{"formula": "Au (111) coating on Sr₂TiO₄ (001) (K2NiF4 type)", "xc": "r2SCAN+rVV10", "interfacial spacing d [Å]": 2.59}
{"formula": "Mg(0001) on CoSi2(111) (fluorite structure)", "xc": "r2SCAN+rVV10", "interfacial spacing d [Å]": 1.96}
{"formula": "Mo (110) coating on Si₃N₄ (0001) (β-silicon nitride structure)", "xc": "r2SCAN+rVV10", "interfacial spacing d [Å]": 1.80}
{"formula": "Mg (0001) coating on BN (110) (zinc blende structure)", "xc": "r2SCAN+rVV10", "interfacial spacing d [Å]": 1.87}
{"formula": "Ta (110) coating on TiSi₂ (010) (C54 structure)", "xc": "r2SCAN+rVV10", "interfacial spacing d [Å]": 1.82}
{"formula": "Pd (111) coating on LaOBr (001) (matlockite type)", "xc": "r2SCAN+rVV10", "interfacial spacing d [Å]": 2.42}
{"formula": "Co (0001) coating on OsB₂ (210) (ruthenium diboride type)", "xc": "r2SCAN+rVV10", "interfacial spacing d [Å]": 1.28}
{"formula": "CoAl (110) coating on AlN (101̄0) (wurtzite type)", "xc": "r2SCAN+rVV10", "interfacial spacing d [Å]": 2.01}